First-principles data

[HSE06] Na₄UMo₄O₁₆ (I4₁/a, no. 88): theoretical lowest direct bandgap = 3.02 eV
[HSE06] SrZnHf₂N₄ (Cmcm, no. 63): theoretical lowest direct bandgap = 1.81 eV, theoretical electronic band gap Eg with SOC included = 1.57 eV, theoretical spin-orbit-corrected direct band-gap energy = 1.82 eV
[HSE06] Rb₂NiMnCl₆ (R-3m, no. 166): theoretical lowest direct bandgap = 3.44 eV
[GW (G0W0 from r2SCAN)] BaGa₂As₂O₇ (R32, no. 155): theoretical lowest direct bandgap = 6.83 eV, quasiparticle weight at the valence band maximum = 0.79, QP renormalization factor Z_CBM = 0.83, theoretical electronic band gap Eg with SOC included = 6.73 eV, theoretical spin-orbit-corrected direct band-gap energy = 6.83 eV
[HSE06] C8H12Br2N5ORe (P-1): theoretical lowest direct bandgap = 3.19 eV, theoretical electronic band gap Eg with SOC included = 3.08 eV, theoretical spin-orbit-corrected direct band-gap energy = 3.14 eV
[HSE06] CsCeCuS₃ (Cmcm, no. 63): theoretical lowest direct bandgap = 1.94 eV, theoretical electronic band gap Eg with SOC included = 1.72 eV
[HSE06] CaSO₄ (I4₁/a, no. 88): theoretical lowest direct bandgap = 8.33 eV, theoretical electronic band gap Eg with SOC included = 8.25 eV
[GW (G0W0 from r2SCAN)] SrTeO₄ (Pbcn, no. 60): theoretical lowest direct bandgap = 5.37 eV, quasiparticle weight at the valence band maximum = 0.77, QP renormalization factor Z_CBM = 0.83, theoretical electronic band gap Eg with SOC included = 5.36 eV, theoretical spin-orbit-corrected direct band-gap energy = 5.38 eV
[r2SCAN+rVV10] C₈H₁₈O₁₂U (P-1, no. 2): theoretical lowest direct bandgap = 2.74 eV, theoretical electronic band gap Eg with SOC included = 2.54 eV
[HSE06] CoRh2O4 (Fd-3m): theoretical lowest direct bandgap = 2.72 eV
[HSE06] double perovskite Sr₂CoNbO₆ (Fm-3m, no. 225): theoretical lowest direct bandgap = 3.79 eV, theoretical electronic band gap Eg with SOC included = 3.76 eV
[r2SCAN+rVV10] Tl₂Pb₂InBr₇ (Imm2, no. 44): theoretical lowest direct bandgap = 2.97 eV, theoretical electronic band gap Eg with SOC included = 1.93 eV
[HSE06] Cs₃Bi₂ScS₆ (C2/m, no. 12): theoretical lowest direct bandgap = 2.50 eV, theoretical electronic band gap Eg with SOC included = 1.95 eV, theoretical spin-orbit-corrected direct band-gap energy = 1.97 eV
[r2SCAN+rVV10] (O₂)PbF₅ (P-1, no. 2): theoretical lowest direct bandgap = 1.38 eV, theoretical electronic band gap Eg with SOC included = 1.37 eV
[HSE06] α-AgCuPO₄: theoretical lowest direct bandgap = 3.01 eV
[HSE06] Ce₂PuO₆ (P-3m1, no. 164): theoretical lowest direct bandgap = 2.68 eV